formula, space group, functional, remark, result
AgIn₂NaS₄, #121, HSE06 hybrid DFT, -, crystallographic density D_x 3.960 g/cm³; mean distance to the closest neighbouring atom 2.522 Å; unit cell dimension a 5.660 Å; unit-cell edge length c 12.79 Å; average S-site bond length (4 nearest neighbors) 2.565 Å
BK₃Sb₂, #15, HSE06 hybrid DFT, -, crystallographic density D_x 2.741 g/cm³; mean distance to the closest neighbouring atom 2.668 Å; unit cell dimension a 10.40 Å; b lattice parameter 9.635 Å; unit-cell edge length c 9.675 Å; lattice parameter β (conventional cell) 111.8 °
C₄Ge₂SiSn, #40, HSE06 hybrid DFT, -, crystallographic density D_x 5.703 g/cm³; mean distance to the closest neighbouring atom 1.940 Å; unit cell dimension a 6.532 Å; b lattice parameter 6.542 Å; unit-cell edge length c 9.269 Å
ordered LaAs₀.₈Sb₀.₂, #139, r2SCAN meta-GGA, -, crystallographic density D_x 6.002 g/cm³; mean distance to the closest neighbouring atom 3.086 Å; unit cell dimension a 4.440 Å; unit-cell edge length c 31.33 Å; average Sb-site bond length (6 nearest neighbors) 3.176 Å
WMo3S2Se6, P3m1, r²SCAN+D3(BJ), -, crystallographic density D_x 7.060 g/cm³; mean distance to the closest neighbouring atom 2.487 Å; unit cell dimension a 3.267 Å; unit-cell edge length c 25.68 Å; average W-site bond length (6 nearest neighbors) 2.524 Å
RuCo4Ir3, Pmmm, DFT (PBEsol), -, crystallographic density D_x 15.72 g/cm³; mean distance to the closest neighbouring atom 2.550 Å; unit cell dimension a 3.547 Å; b lattice parameter 3.687 Å; unit-cell edge length c 7.375 Å; average Ir-site bond length (12 nearest neighbors) 2.577 Å
ordered In₀.₇₅Ga₀.₂₅Sb, #121, r2SCAN meta-GGA, -, crystallographic density D_x 5.578 g/cm³; mean distance to the closest neighbouring atom 2.738 Å; unit cell dimension a 6.454 Å; unit-cell edge length c 25.76 Å
Co₄NiTi, #216, r2SCAN meta-GGA, doubtful, crystallographic density D_x 8.030 g/cm³; mean distance to the closest neighbouring atom 2.453 Å; unit cell dimension a 6.567 Å; average Ni-site bond length (16 nearest neighbors) 2.752 Å